Computed values

crystal, system, functional, remark, mean initial-state O 1s binding-energy shift (relative to the same atoms without the defect) [eV]
reduced-density amorphous InGaZnO4 (ρ = 5.24 g cm⁻³), "13 O atoms (those within 4 Å of the defect) at an O vacancy holding one H (charge +1; as H on metal; the missing O was bonded to 1 In, 1 Ga and 1 Zn; nearest metals Zn at 1.8 Å, In at 2.0 Å, Ga at 2.8 Å, Zn at 3.0 Å and Zn at 3.3 Å)", r2SCAN, "not checked against measurements; a learned potential made the glass; the structure isn't a minimum in HSE06; without the cell's charged background, about 0.2 eV higher per unit of positive charge", 0.06